Computed values

According to DFT (r2SCAN), K2NbO3(OH) [Pc, #7] has an electronic contribution to the dielectric constant of 3.67, a frequency of the lowest Γ-point optical mode of 35 cm-1, a highest zone-centre vibrational frequency including the LO shift of 3762 cm-1 and a mean wavenumber of the polar vibrational modes of 134 cm-1.
At the r2SCAN+rVV10 level, Cu4TeS3 [R-3m, #166] shows an average volume per atom of 18.7 Å3/atom.
According to r2SCAN+rVV10, rubidium calcium chloride [Pm-3m, #221] has an average volume per atom of 30.3 Å3/atom.
In the lab, Ta2O5 (phase not stated) shows a refractive index of 2.28 (at 400 nm). At the r2SCAN, of the electrons alone, at long wavelengths level, tantalum pentoxide [I-4, #82] shows an optical refractive index of 2.149 and a birefringence of 0.058.
According to hybrid DFT (HSE06), ReAsO6 [R-3, #148] has a calculated electronic band gap of 2.89 eV.
According to r2SCAN+D4, lutetium oxychloride [P4/nmm, #129] has an ε_s of 17.6.
At the hybrid DFT (HSE06) level, AgNbMoO6 [P-1, #2] shows a calculated electronic band gap of 2.56 eV.
According to DFT (r2SCAN), Rb2NaScF6 [Fm-3m, #225] has a total magnetic moment per atom of 0.00 μB/atom.